r2SCAN on r2SCAN+rVV10 geometries gives a freestanding (111)-oriented film of cubic HfO2 (P-43m, 5 cation layers thick) (at +3% biaxial strain, bare, held to its symmetry) (remark: not checked against measurements; keeps its phase only while its symmetry is held) a surface energy (mean of both faces, relative to the equally strained crystal) of 1.49 J/m², an energy relative to the bulk monoclinic (P21/c) phase without strain of 654.6 meV per cation and a vacuum level at the polarization's positive face minus that at its negative face of 0.04 eV.
LDA on r2SCAN+rVV10 geometries gives a free-standing (001) slab of tetragonal (P42/nmc) Hf0.5Zr0.5O2 with 6 cation layers (3.6 × 3.6 × 5.2 Å cell setting, Hf/Zr ordered in alternate layers, 2 excess O bound as peroxide per 26 Å² of each surface) (remark: not checked against measurements) a surface energy (mean of both faces, relative to the crystal and free O2 at 0 K) of 1.60 J/m², an energy relative to the bulk monoclinic (P21/c) phase and free O2 at 0 K of 510.6 meV per cation, an energy of the crystal that it was cut from relative to the bulk monoclinic (P21/c) phase of 84.5 meV per cation, an energy change from the bare film (per O added as a peroxide, taking up O2, negative if favorable) of -0.085 eV and a magnitude of the difference between its faces' vacuum levels of 0.00 eV.
one-shot HSE06 on r2SCAN+rVV10 orbitals and geometries predicts that a slab model of the orthorhombic Pca21 ZrO2 (001) surface (free-standing, 6 cation layers) (polar c axis, 27 Å² surface cell with 1 H2O adsorbed per face and 1 H⁺ moved from the P+ face to the P− face) (remark: not checked against measurements) has a surface energy (mean of both faces, relative to the crystal and free H2O at 0 K) of 0.68 J/m², an energy relative to the bulk monoclinic (P21/c) phase and free H2O at 0 K of 251.8 meV per cation and an energy of the crystal that it was cut from relative to the bulk monoclinic (P21/c) phase of 62.4 meV per cation.
one-shot HSE06 on r2SCAN+rVV10 orbitals and geometries predicts that free-standing SnO2(110) (α-PbO2-type parent phase, Pbcn, No. 60, thickness of 3 cation layers) (orientation given in the axes of a 4.7 × 5.7 × 5.2 Å cell, both faces clean) (remark: not checked against measurements) has a surface energy (mean of both faces) of 1.39 J/m², an energy relative to the bulk rutile (P42/mnm) phase of 621.7 meV per cation and an energy of the crystal that it was cut from relative to the bulk rutile (P42/mnm) phase of 59.5 meV per cation.
r2SCAN+rVV10//rev-vdW-DF2 gives the (0 1 1) facet of Ni2Si (dinickel silicide) (Pnma, #62) (outer planes as cut: Ni2/Ni2/Ni2/Ni2 at depths of 0.0/0.9/1.2/2.0 Å, axes: 5.0 × 3.7 × 7.0 Å) (remark: not checked against measurements) a surface energy (at mid-range chemical potentials) of 3.74 J/m².
PBEsol predicts that the (6 5 -1) face of Ta (tantalum) (Im-3m, #229) (non-reconstructed, misoriented from the (110) plane) (remark: not checked against measurements) has a surface energy of 2.75 J/m².
rev-vdW-DF2 predicts that the (102) surface of Rh2Si (Pnma) (outer planes as cut: Rh/Rh/Si/Si at depths of 0.0/0.5/0.7/0.9 Å, axes: 5.5 × 3.9 × 7.4 Å) (remark: not checked against measurements) has a surface energy (at mid-range chemical potentials) of 2.23 J/m², a surface energy (Si-poor limit) of 2.38 J/m² and a surface energy (Si-rich limit) of 2.09 J/m².
optB88-vdW//rev-vdW-DF2 predicts that the (201) surface of TiSi (Pnma) (outer planes as cut: TiSi/Ti/Ti/TiSi at depths of 0.0/0.6/0.7/1.3 Å, axes: 6.5 × 3.6 × 5.0 Å) (remark: not checked against measurements) has a surface energy (at mid-range chemical potentials) of 2.82 J/m².
PBEsol gives the (1 1 0) facet of NiSi2 (nickel disilicide) (fluorite structure, unreconstructed, terrace ending in a whole Si-Ni-Si layer, vicinal to (111), third lowest-energy edge termination in PBEsol at midway chemical potentials, whose least coordinated atom is Si with 3 neighbours, with 1 more Si atom per period than the crystal and its terraces would have) (remark: not checked against measurements) a surface energy (chemical potentials midway between the pure elements' limits) of 2.13 J/m².
r2SCAN on r2SCAN+rVV10 geometries predicts that a free-standing θ-Al2O3(001) slab (C2/m) with 6 cation layers (indexed on a 11.8 × 2.9 × 5.6 Å cell, 2×1 cell, with 1 × (O added as a peroxide) on each face per 34 Å² cell) (remark: not checked against measurements) has a surface energy (mean of both faces, relative to the crystal and free O2 at 0 K) of 1.84 J/m², an energy relative to the bulk α (corundum, R-3c) phase and free O2 at 0 K of 382.0 meV per cation, an energy of the crystal that it was cut from relative to the bulk α (corundum, R-3c) phase of 54.6 meV per cation, an energy change from the bare film (per O added as a peroxide, taking up O2, negative if favorable) of -1.414 eV and a magnitude of the difference between its faces' vacuum levels of 0.00 eV.
LDA on r2SCAN+rVV10 geometries predicts that a free-standing slab model of the anatase (I41/amd) TiO2 (100) surface containing 8 cation layers (εxx = εyy = -2%, clean slab) (remark: not checked against measurements) has a surface energy (mean of both faces, relative to the equally strained crystal) of 0.87 J/m² and a magnitude of the difference between its faces' vacuum levels of 0.00 eV.
rev-vdW-DF2 gives the (0 1 1) facet of HfSi (hafnium monosilicide) (Pnma, #62) (outer planes as cut: Si2/Si2/Hf2/Hf2 at depths of 0.0/0.7/1.5/2.2 Å, axes: 6.9 × 3.8 × 5.2 Å) (remark: not checked against measurements) a surface energy (at mid-range chemical potentials) of 2.18 J/m², a surface energy (Si-poor limit) of 2.47 J/m² and a surface energy (Si-rich limit) of 1.89 J/m².